DFT results

1. trigonal Ag3O in P-31m, trigonal: r2SCAN+rVV10 mass density 9.42 g/cc, energy relative to competing phases -44 meV atom⁻¹, cohesive energy E_c 3.23 eV atom⁻¹, DOS at the Fermi level 0.14 per eV per atom
2. hexagonal TiZr2O3 in P-6, hexagonal: r2SCAN+U mass density 6.37 g/cc
3. orthorhombic BaNaH2F in Pnma, orthorhombic: r²SCAN mass density 3.57 g/cc, energy relative to competing phases 40 meV atom⁻¹, cohesive energy E_c 3.26 eV atom⁻¹
4. Ca2Hf2OF12 in Cm: r2SCAN+rVV10 mass density 3.72 g/cc, energy relative to competing phases 222 meV atom⁻¹, cohesive energy E_c 5.59 eV atom⁻¹